{"compound": "o-hafnium oxide", "space_group": "Pca2_1", "system": "titanium incorporated on the hafnium sublattice (Ti_Hf), charge +2, spin 1, about C1 symmetry, nucleus: Hf with 7 O at 2.02 to 2.28 Å, 2.28 Å from the atom with the most spin", "method": "r2SCAN on HSE06 geometries", "remark": "hardly checked against measurements for such a metal; a lower, rearranged state exists; the electron may be partly the host's own; the isotropic part lacks core polarization", "isotropic ¹⁷⁷Hf hyperfine coupling a [MHz]": -6.99, "axial ¹⁷⁷Hf hyperfine coupling b (A∥ = a + 2b) [MHz]": -0.29}